Calculated properties

interface between amorphous In0.6Si0.4O1.7 and 4H-SiC; r2SCAN with hybrid band edges (remark: a learned potential made the glass; this method failed a lab check: barrier for electrons); CBO (In0.6Si0.4O1.7 relative to 4H-SiC) -1.051 eV
Al-ended lithium aluminate (101) (γ-LiAlO2 structure)–AgMg (110) interface; r2SCAN+rVV10 with HSE06 band edges; n-type SBH 2.49 eV
I4/mmm Pa(110) on P31c Si3N4(10-10); r2SCAN+rVV10 with HSE06 band edges (remark: this method failed a lab check: a barrier's change between two metals on one substrate); n-type SBH 3.18 eV; p-type SBH 2.96 eV
film of PrPt2 (100) on KPrS2 (10-14); r2SCAN+rVV10 with HSE06 band edges (remark: this method failed a lab check: a barrier's change between two metals on one substrate; 4f levels left out); n-type SBH 0.61 eV; p-type SBH 2.47 eV
film of YAg (110) on InGa3N4 (010) [wurtzite (11-20)]; r2SCAN+rVV10 with HSE06 band edges (remark: this method failed a lab check: a barrier's change between two metals on one substrate); n-type SBH 0.26 eV; p-type SBH 1.92 eV
Pt(110) contact on β-Ga2O3(100) with O replaced by N at the interface, 1.89×10¹⁴ per cm²; HSE06 (remark: a nearly equal site gives another shift; an idealized interface; the same calculation in r2SCAN failed its lab check on Si and Ge); electron SBH 1.52 eV; Φ_Bp 2.67 eV
film of TaNi2 (001) on InGaSb2 (001) [zincblende (100)]; r2SCAN+rVV10 with HSE06 band edges (remark: this method failed a lab check: a barrier's change between two metals on one substrate); n-type SBH -0.07 eV; p-type SBH 0.19 eV
VB on InAlAs2(110); r2SCAN with HSE06 band edges (remark: this method failed its lab check); n-type SBH 0.57 eV; p-type SBH 0.79 eV
P6/mmm SrAg5(11-21) on I4/mcm Ba3SiO5(110); r2SCAN+rVV10 with HSE06 band edges (remark: this method failed a lab check: a barrier's change between two metals on one substrate); n-type SBH 2.37 eV; p-type SBH 2.57 eV
P42/mnm TaO2(110) on I4/mmm Sr3Ti2O7(001); r2SCAN+rVV10 with HSE06 band edges (remark: this method failed a lab check: a barrier's change between two metals on one substrate); n-type SBH 1.09 eV; p-type SBH 2.37 eV
film of Mn3Ga (001) on orthorhombic perovskite barium titanate (010); r2SCAN+rVV10 with HSE06 band edges (remark: this method failed a lab check: a barrier's change between two metals on one substrate); n-type SBH 0.15 eV; p-type SBH 3.36 eV
film of tungsten disilicide (110) on potassium antimonide (0001); r2SCAN+rVV10 with HSE06 band edges (remark: this method failed a lab check: a barrier's change between two metals on one substrate); n-type SBH -0.06 eV; p-type SBH 0.93 eV